SrCu<sub>3</sub>S<sub>3</sub> (P6<sub>3</sub>/m, No. 176) was studied in r²SCAN, where its reflectance (450 nm) equals 16 %, its reflectance (550 nm) equals 11 %, its reflectance (633 nm) equals 10 % and its reflectance (650 nm) equals 10 %. Within r²SCAN, ScHfZr<sub>2</sub>N (P4/mmm, No. 123) is found to have a reflectance (450 nm) of 49 %, a reflectance (550 nm) of 43 %, a reflectance (633 nm) of 47 % and a reflectance (650 nm) of 48 %. MgNbNi2 (Fm-3m) was studied in r²SCAN, where its reflectance (450 nm) equals 54 %, its reflectance (550 nm) equals 53 %, its reflectance (633 nm) equals 53 % and its reflectance (650 nm) equals 52 %. Within r²SCAN, MgNi<sub>4</sub>In (F-43m, No. 216) is found to have a reflectance (450 nm) of 52 %, a reflectance (550 nm) of 66 %, a reflectance (633 nm) of 69 % and a reflectance (650 nm) of 70 %. Within r²SCAN, Ti<sub>4</sub>CSe<sub>5</sub> (C2/m, No. 12) is found to have a reflectance (450 nm) of 32 %, a reflectance (550 nm) of 38 %, a reflectance (633 nm) of 46 % and a reflectance (650 nm) of 47 %. Within r²SCAN, ZrCuAu<sub>2</sub> (Pmmn, No. 59) is found to have a reflectance (450 nm) of 46 %, a reflectance (550 nm) of 53 %, a reflectance (633 nm) of 55 % and a reflectance (650 nm) of 55 %. Within r²SCAN, TiMo5Ga2 (P-4m2) is found to have a reflectance (450 nm) of 59 %, a reflectance (550 nm) of 57 %, a reflectance (633 nm) of 57 % and a reflectance (650 nm) of 58 %. Within r²SCAN, Sr2Au (Cmc21) is found to have a reflectance (450 nm) of 57 %, a reflectance (550 nm) of 67 %, a reflectance (633 nm) of 67 % and a reflectance (650 nm) of 67 %.